Calculated properties

With r²SCAN+rVV10, we obtain for Cu substituting for Al at the coincidence interface of NiAl(110) with two sheets of graphene (one solute atom per 1.04 nm², matched at 9:20 surface cells, rotated by 30°, graphene strained by 0.8% and -1.2%) (remark: not checked against measurements; an idealized interface, with no sites tried inside the graphene) an E_seg,FS (substitutional site in bulk NiAl, solute on the NiAl fracture surface, negative if favourable) of 0.14 eV.